## α-quartz SiO2, Li_{i}–C_{O} center, net spin moment: 1 μB for charge +2, 2 μB for charge +1, metastable defect configuration for charge +2
HISS results
remark: one charge is never the lowest (negative U); it has rearranged away from the named sites; the pair isn't bound at some charges; such values missed their lab check
relaxation energy (charge +2, from the geometry of charge +1): 1.76 eV
relaxation energy (charge +1, from the geometry of charge +2): 1.16 eV